Simulation summary

According to DFT-HSE06, a neutral vacant P site (Va_P) in CsNa2P (space group Pmmn, orthorhombic) (32-atom supercell, referenced to the pure elements) (remark: doubtful: it includes the strain energy of another functional's geometry) has a defect formation energy of 2.70 eV.

At the SevenNet-l3i5 (machine-learned potential) level, Ti2W2CrMoCo10 (space group Imm2) shows an average volume per atom of 12.0 Å³ per atom.

At the DFT-PBEsol level, a Pt8Al(100) slab (space group I4/mmm, tetragonal) (8.3 Å thick) shows a specific surface energy of 2.45 J/m^2.

According to SevenNet-l3i5 (machine-learned potential), Rh-site Hf (Hf_Rh) in Ti2Rh (space group I4/mmm, tetragonal) (1/9 substitution) has an energy of substitution of 2.78 eV.

According to DFT-HSE06, a CoAuCuSn3(10-10) slab (space group P-3m1, trigonal) (3.5 Å thick) (remark: doubtful: it includes the strain energy of another functional's geometry) has a specific surface energy of 0.88 J/m^2.

At the DFT-r2SCAN level, In2Ga2TeS3 (space group Fmm2, orthorhombic) (remark: doubtful: the gap is so narrow that the bands may be crossed or inverted) shows a calculated bandgap energy of 0.02 eV.

According to DFT-r2SCAN, MnPdO4 (space group C2/m, monoclinic) (remark: not the ground state) has a largest single-site spin moment (m_max) of 2.712 μ_B.

At the DFT-HSE06 level, a Nb5Ru6Pd(001) slab (space group Immm, orthorhombic) (12.7 Å thick) (remark: doubtful: it includes the strain energy of another functional's geometry) shows a specific surface energy of 2.81 J/m^2.

At the DFT-PBEsol level, a Ti5TaN6(010) slab (space group C2/m, monoclinic) (9.0 Å thick) shows a work function φ of 3.12 eV.

According to DFT-PBEsol, Zn substituting for Co (next to 4 Co and 8 Ni) in Co3Ni4 (space group I4/mmm) (6.67% Zn) has a mean density of states in a window of roughly ±0.4 eV centred on EF of 1.175 states/eV per atom, a spin polarisation near the Fermi level of -61.04 %, a total spin magnetic moment of the cell of 34.42 μ_B and a largest single-site spin moment (m_max) of 1.681 μ_B.

At the DFT-PBEsol level, TiTa2Te4 (space group C2/m, monoclinic) shows an average volume per atom of 23.1 Å³ per atom.

At the DFT-PBEsol level, Au7Ag3 (space group C2/m) shows a heat of formation of -0.05 eV/atom.

According to DFT-HSE06, a magnesium sulfate(110) slab (space group I41/amd, tetragonal) (11.6 Å thick) has a specific surface energy of 0.38 J/m^2.

According to DFT-PBEsol, Mg3Lu2ScN3O3 (space group C2/m, monoclinic) has a calculated bandgap energy of 0.68 eV.

According to DFT (LDA), MoAl4 (space group I4/m, tetragonal) (remark: doubtful: it includes the strain energy of another functional's geometry) has a heat of formation of -0.22 eV/atom.

At the DFT-r2SCAN level, Pt4Pd3Al (space group I4/mmm, tetragonal) shows a unit-cell parameter a of 3.905 Å and a c of 15.58 Å.

At the HSEsol level, a Sc3Ru2Pt(101) slab (space group P4/mmm, tetragonal) (12.2 Å thick) shows a mean density of states in a window of roughly ±0.2 eV centred on EF of 0.341 states/eV per atom.

At the rMS-RPBEl level, a ZrAuAl2(001) slab (space group Cmcm, orthorhombic) (13.4 Å thick) shows a calculated bandgap energy of 0.00 eV.

At the PBEsol+D3(BJ) level, a neutral vacant In site (Va_In) (site 2 of 4) in In6N2P3As (space group Cm, monoclinic) (36-atom supercell, referenced to the pure elements) (remark: doubtful: it includes the strain energy of another functional's geometry) shows a defect formation energy of 2.65 eV.

According to DFT-HSE06, K substituting for Nb (8-fold site) in Nb5Si3 (space group P63/mcm) (1 in 20) has a mean density of states in a window of roughly ±0.4 eV centred on EF of 0.485 states/eV per atom.

According to DFT-HSE06, Hf-site Ti (Ti_Hf) in HfNiCuIn (space group F-43m, cubic) (1/8 substitution) (remark: doubtful: it includes the strain energy of another functional's geometry) has an energy of substitution of 0.39 eV.

At the DFT-r2SCAN level, Ga2Sn2Bi (space group P4/mbm, tetragonal) shows a mean density of states in a window of roughly ±0.2 eV centred on EF of 0.442 states/eV per atom.

At the DFT-HSE06 level, Ge-site Fe (Fe_Ge) in GeAs2Te4 (space group R-3m, rhombohedral) (1/4 substitution) shows a calculated widest DOS gap near the Fermi level EF of 0.671 eV, a calculated HOMO-LUMO gap of 0.671 eV, a total spin magnetic moment of the cell of 4 μ_B and a largest single-site spin moment (m_max) of 3.454 μ_B.

At the vdW-DF3-opt1 level, a neutral vacant O site (Va_O) (site 3 of 5) in Zr2O (space group P312, trigonal) (36-atom host supercell) shows a mean density of states in a window of roughly ±0.4 eV centred on EF of 0.523 states/eV per atom.

According to DFT-PBEsol, antifluorite Mg2Ge (space group Fm-3m) has a calculated HOMO-LUMO gap of 0.080 eV and a calculated widest DOS gap near the Fermi level EF of 0.359 eV. In experiments on it, the band gap is 0.55 eV (polycrystal, thermal gap, extrapolated to 0 K).

At the DFT-PBEsol level, a Sc3HfPd4(11-20) slab (space group R-3m, rhombohedral) (9.3 Å thick) shows a mean density of states in a window of roughly ±0.2 eV centred on EF of 0.781 states/eV per atom.

According to r2SCAN+SOC, a HfNiGa(10-10) slab (space group P-62m, hexagonal) (17.6 Å thick) (remark: doubtful: it includes the strain energy of another functional's geometry) has a specific surface energy of 2.39 J/m^2.

At the DFT-HSE06 level, Mg substituting for Al in gamma-TiAl (space group P4/mmm) (12.5% Mg) shows a mean density of states in a window of roughly ±0.4 eV centred on EF of 0.641 states/eV per atom.

At the HSE12 level, Pd5Au (space group C2/m, monoclinic) shows a calculated bandgap energy of 0.00 eV.

At the DFT-r2SCAN level, Cu-site Ir (Ir_Cu) in spinel GeCu2O4 (1/8 substitution) shows a total spin magnetic moment of the cell of 0.000 μ_B and a largest single-site spin moment (m_max) of 0.684 μ_B.

At the DFT-HSE06 level, a plutonium monotelluride(110) slab (space group Fm-3m, cubic) (6.5 Å thick) shows a work function φ of 2.88 eV.

At the vdW-DF2 level, a TiTa5W6(001) slab (space group Immm, orthorhombic) (13.6 Å thick) (remark: doubtful: it includes the strain energy of another functional's geometry) shows a specific surface energy of 2.40 J/m^2.